DFT results

| compound | system | method | remark | ⟨ICOHP⟩ of intact Ag–Ag back bonds prior to surface modification (lifted surface Ag bearing 4 added Br) [eV] | mean ICOHP of the surviving back bonds to silver after modification, for a lifted surface silver atom bonded to 4 of the added bromine atoms [eV] |
|---|---|---|---|---|---|
| initially bare Ag(100), after adsorbing 9.0 Br per nm² | 1.33 nm² cell | r²SCAN+rVV10 | a rebuilt layer, which a real surface needn't reach; from a provisional projection | -0.77 | -0.43 |